Simulation summary

GGA-PBEsol gives CsIr2O6 (Fd-3m, No. 227) a theoretical density of 7.90 g/cc, an E_compound − E_competing phases of -67 meV/atom and an electronic density of states at the Fermi level N(EF) of 0.86 per eV per atom.
r²SCAN predicts that the (3 1 1) surface of TiPtZn2 (Fm-3m, No. 225) has a surface energy of 1.64 J/m^2.